## magnesium titanium phosphate (MgTi₄(PO₄)₆) (R-3), conduction electrons
HSE06+SOC results
remark: The electrons are so heavy that they may hop rather than move in bands, which the calculation assumes
thermoelectric power (TEP) at 900 K with doping of 1e+18 per cubic centimetre: -855 uV/K
thermoelectric power (TEP) at 900 K with doping of 1e+19 per cubic centimetre: -657 uV/K
thermoelectric power (TEP) at 900 K with doping of 1e+20 per cubic centimetre: -458 uV/K
thermoelectric power (TEP) at 900 K with doping of 1e+21 per cubic centimetre: -260 uV/K